DFT results

r²SCAN gives Cu_Pd in Fr2PdBr6 in Fm-3m, no. 225 (on 1 of 4 sublattice sites) a lattice constant a of 10.90 angstrom, a ⟨d⟩ from the doped site to its 6 NNs of 2.501 angstrom and a per-atom volume change ΔV/V0 of -1.104 %.
r2SCAN+rVV10 predicts that V_Ru (q = 0) (next to 2 Al, 3 Ni, 3 Ru and 6 Ti) in Ti2Ru2NiAl in P3m1, no. 156 (supercell of 36 atoms) has a mean density of states in a window of roughly ±0.4 eV centred on EF of 0.692 states/eV per atom.